First-principles data

## clean Mo(110) surface, surface Mo atom (bonded to 10 Mo, and to N of the adsorbate; 0.2 Å above the adsorbate-free surface's top heavy atom; one of 2 alike) beside intact adsorbed Hf(NMe2)4, coverage 0.89 per nm²
RPBE ΔSCF on r²SCAN+rVV10 geometries results
remark: its lab check passed, but had no case like this
core-level Mo 3d5/2 binding energy (from the Fermi level, calibrated to one measured line): 227.80 eV
core-level Mo 3d5/2 binding-energy shift (relative to the substrate's own line): -0.10 eV